DFT results

According to LDA, monolayer In₂S₃ in the α-In₂Se₃ structure (uniform polarization reversal at fixed lattice) (remark: not checked against measurements; rough) has a barrier out of a deeper well on the path of 74 meV per 5-atom cell. At the LDA level, single-layer In₂Se₃ (α-In₂Se₃ prototype) (biaxial strain: -2%, polarization reversal: uniform, lattice: fixed) (remark: not checked against measurements; rough) shows a barrier out of a deeper well on the path of 91 meV per 5-atom cell.